Computed values

formula; case; functional; remark; result
amorphous SiO2 surface with an OH density of 4.1 nm⁻²; reaction O-H* + Si(nPr)(OMe)3 → O-Si(OMe)3* + C3H8 (first ligand exchange), 1.45 nm² cell; r²SCAN+rVV10; one patch of a glass that a learned potential made; "zero-point vibrational energy (ZPVE) correction to the barrier height, measured from the adsorbed state -0.12 eV; zero-point correction to E_TS, with the separated reactants as the zero of energy -0.10 eV; ZPE correction to the adsorption energy of the unreacted adsorbed state 0.02 eV; ZPE(separated products) − ZPE(separated reactants) 0.03 eV"
Si(111):H (1 H per top Si); etch step (*Si)3Si(OH) + HF(g) → (*Si)2SiF(OH) + *SiH (HF breaking the Si-Si back bond), 1.15 nm² cell; r²SCAN+rVV10; -; "ZPE correction to E_a (adsorbed state → TS) -0.13 eV; ZPE correction to E_TS (referenced to the separated reactants) -0.05 eV; zero-point energy correction to the adsorption energy prior to reaction 0.07 eV; ZPE(product) − ZPE(separated reactants) 0.03 eV"